PBE gives Mg3Zn5O8 (Imm2) an electron effective mass of 0.25 m_e.
PBEsol gives NbN (I4_1md) (remark: doubtful: the gap is so narrow that the bands may be inverted) an electron effective mass of 0.47 m_e.